PET-MAD-S 1.6 (machine-learned potential) run on cesium hexabromotantalate(V) (#148) finished: volume = 37.7 Å³/atom